{"compound": "a free-standing (11-20) film of 6 cation layers cut from α (corundum, R-3c) Al2O3", "system": "indexed on a 4.8 × 4.8 × 13.0 Å cell, with 1 NH3 taken up on each face per 36 Å² cell", "method": "PBEsol on r2SCAN+rVV10 geometries", "remark": "not checked against measurements; sensitive to the arrangement of H", "absolute difference in E_vac between the top and bottom surfaces [eV]": 0.00}